zinc-blende GaN (F-43m) was studied in GGA-PBE, where its ρ_calc equals 5.908 g/cc, its average nearest-neighbor distance ⟨dNN⟩ equals 1.970 Å, its a equals 4.549 Å and its mean N-site bond distance (CN = 4) equals 1.970 Å. Experiment gives it a density of 6.095 g/cm³ (zincblende) and a = 4.52 Å (β).
Within GGA-PBE, YSc₂AlN₄ (P4mm, no. 99) is found to have a ρ_calc of 4.554 g/cc, an average nearest-neighbor distance ⟨dNN⟩ of 2.139 Å, an a of 3.209 Å, a cell length c of 9.272 Å and a mean Al-site bond distance (CN = 5) of 2.208 Å.
Pb₅C₃Ge₂ (P3m1, no. 156) was studied in GGA-PBE, where its ρ_calc equals 8.419 g/cc, its average nearest-neighbor distance ⟨dNN⟩ equals 2.491 Å, its a equals 3.762 Å, its cell length c equals 19.59 Å and its average distance from the Pb site to the atoms in its nearest-neighbour shell equals 2.851 Å.
Within GGA-PBEsol, PtFe (P4/mmm) is found to have a ρ_calc of 15.79 g/cc, an average nearest-neighbor distance ⟨dNN⟩ of 2.540 Å, an a of 2.797 Å, a cell length c of 10.12 Å and a mean Pt-site bond distance (CN = 12) of 2.754 Å. Experiment gives PtFe (tetraferroplatinum, P4/mmm) a density of 15.07 g/cm³.
In6N5As (Cm) was studied in r²SCAN, where its ρ_calc equals 6.631 g/cc, its average nearest-neighbor distance ⟨dNN⟩ equals 2.204 Å, its a equals 13.60 Å, its cell parameter along the b axis equals 3.631 Å, its cell length c equals 8.757 Å and its ∠(a, c) of the conventional cell equals 105.0 °.
Hg₂ZnSSe₂ (Cm, no. 8) was studied in GGA-PBE, where its ρ_calc equals 6.748 g/cc, its average nearest-neighbor distance ⟨dNN⟩ equals 2.486 Å, its a equals 14.02 Å, its cell parameter along the b axis equals 4.228 Å, its cell length c equals 6.029 Å and its ∠(a, c) of the conventional cell equals 115.3 °.
VTaNbC₃ (P3̄m1, no. 164) (ordering with P3̄m1 symmetry, 33% of pairs unlike) was studied in r²SCAN, where its ρ_calc equals 9.522 g/cc, its average nearest-neighbor distance ⟨dNN⟩ equals 2.175 Å, its a equals 3.105 Å and its cell length c equals 15.07 Å.
PbTiO₂S (P4/mmm, no. 123) was studied in r²SCAN, where its ρ_calc equals 6.880 g/cc, its average nearest-neighbor distance ⟨dNN⟩ equals 2.237 Å, its a equals 3.947 Å, its cell length c equals 4.944 Å and its mean Pb-site bond distance (CN = 4) equals 2.791 Å.
Within rVV10, TaPtS2Se2 (C2/m) is found to have a ρ_calc of 7.443 g/cc, an average nearest-neighbor distance ⟨dNN⟩ of 2.514 Å, an a of 13.08 Å, a cell parameter along the b axis of 3.632 Å, a cell length c of 6.236 Å and a ∠(a, c) of the conventional cell of 115.8 °.
Within GGA-PBEsol, ordered PbSe₀.₅Te₀.₅ (P4/mmm, no. 123) (ordering with P2/m symmetry, 67% of pairs unlike) is found to have a ρ_calc of 8.377 g/cc and an average nearest-neighbor distance ⟨dNN⟩ of 3.132 Å.
PbMoCSn (Pmm2, no. 25) was studied in GGA-PBEsol, where its ρ_calc equals 8.614 g/cc, its average nearest-neighbor distance ⟨dNN⟩ equals 2.289 Å, its a equals 3.080 Å, its cell parameter along the b axis equals 3.108 Å, its cell length c equals 8.736 Å and its mean Pb-site bond distance (CN = 4) equals 3.022 Å.
Within GGA-PBEsol, tantalum (Fm3̄m, no. 225) is found to have a ρ_calc of 16.55 g/cc, an average nearest-neighbor distance ⟨dNN⟩ of 2.950 Å, an a of 4.173 Å and a mean Ta-site bond distance (CN = 12) of 2.950 Å. As measured, Ta (Im-3m) has a density of 16600 kg/m³ (at STP).